Computed values

## polar orthorhombic (Pca21) HfO2 with Sr on 3.12% of the cation sites, compensating vacancies on 1.56% of the O sites and uncompensated vacancies on 1.56% of the O sites, stress-free, one quasi-random Hf31SrO62 cell, uniform polarization reversal with the polar and spacer layers swapping roles
LDA results
remark: not checked against measurements
end-point energy difference of the switching path (final minus initial) at fixed dopant arrangement: 25.0 meV per formula unit
c-axis spontaneous polarization, half the polarization change on switching: 55.4 μC/cm2

## Al/P co-substituted Pca2₁ HfO₂ (Al on 3.12% of cation sites, P on 3.12% of cation sites), stress-free boundary conditions, one quasirandom Hf₃₀AlPO₆₄ simulation cell, whole-cell polarization switching that swaps polar and spacer layers
r2SCAN results
remark: not checked against measurements; a more distorted form of the stress-free polar phase is lower
end-point energy difference of the switching path (final minus initial) at fixed dopant arrangement: -15.9 meV per formula unit
c-axis spontaneous polarization, half the polarization change on switching: 41.3 μC/cm2

## polar orthorhombic (Pca21) ZrO2 with Gd on 12.5% of the cation sites and compensating vacancies on 3.12% of the O sites, (001) film at +2% biaxial strain, one quasi-random Zr28Gd4O62 cell, uniform polarization reversal with the polar and spacer layers swapping roles
r2SCAN results
remark: not checked against measurements; a more distorted form of the stress-free polar phase is lower
end-point energy difference of the switching path (final minus initial) at fixed dopant arrangement: 16.2 meV per formula unit
c-axis spontaneous polarization, half the polarization change on switching: 34.8 μC/cm2

## polar Pca2₁ ZrO₂ with cation-site Sc and anion-site Cl fractions of 3.12% and 1.56% respectively, stress-free boundary conditions, one quasirandom Zr₃₁ScO₆₃Cl simulation cell, whole-cell polarization switching that swaps polar and spacer layers
r2SCAN+rVV10 results
remark: not checked against measurements
end-point energy difference of the switching path (final minus initial) at fixed dopant arrangement: 30.9 meV per formula unit
c-axis spontaneous polarization, half the polarization change on switching: 50.4 μC/cm2

## polar orthorhombic (Pca21) HfO2 with Y on 6.25% of the cation sites and W on 3.12% of the cation sites, stress-free, one quasi-random Hf29Y2WO64 cell, uniform polarization reversal with the polar and spacer layers swapping roles
r2SCAN+rVV10 results
remark: not checked against measurements
end-point energy difference of the switching path (final minus initial) at fixed dopant arrangement: 0.8 meV per formula unit
c-axis spontaneous polarization, half the polarization change on switching: 53.4 μC/cm2

## polar orthorhombic (Pca21) Hf0.25Zr0.75O2 with Si on 3.12% of the cation sites, stress-free, one quasi-random Zr24Hf7SiO64 cell, uniform polarization reversal with the polar and spacer layers swapping roles
r2SCAN+rVV10 results
remark: not checked against measurements
end-point energy difference of the switching path (final minus initial) at fixed dopant arrangement: 0.9 meV per formula unit
c-axis spontaneous polarization, half the polarization change on switching: 47.9 μC/cm2